| Formula | Space group | Case | Functional | Remark | Result |
|---|---|---|---|---|---|
| WMoTe$_4$ | P$\bar{6}$m2 | - | GW (G0W0@PBEsol) | - | calculated smallest direct gap 1.222 eV |
| PbSrSn$_2$O$_6$ | P4mm | - | SevenNet-0 (machine-learned potential) | - | lowest optical phonon at the zone centre (negative if imaginary) -69.72 cm⁻¹ |
| Eu$_3$Ni$_4$In$_4$ | I$\bar{4}$3m | - | DFT (PBE) | - | density of states within about 0.4 eV of the Fermi level 1.459 states/eV per atom; spin polarisation near the Fermi level 58.39 %; largest spin moment on one atom 6.738 μB |
| Ag$_5$In$_4$Sn | Cm | +2% biaxial (010) strain at constant perpendicular cell length | r2SCAN meta-GGA | doubtful | energy relative to the unstrained cell 6.696 meV/atom |
| In4GaN2As3 | R3m | - | DFT (PBE) | - | formation energy 0.07 eV/atom |
| In$_3$PSb$_2$ | P3m1 | - | DFT (PBE) | - | density of states within about 0.2 eV of the Fermi level 0.065 states/eV per atom |
| SiSn | P6$_3$mc | pressure: 2 GPa | CHGNet 0.3.0 (machine-learned potential) | - | volume 26.9 Å³/atom |
| Ga$_2$AlN$_3$ | Cm | under biaxial strain of -1.5% in the (100) plane | DFT (PBE) | - | volume 11.2 Å³/atom |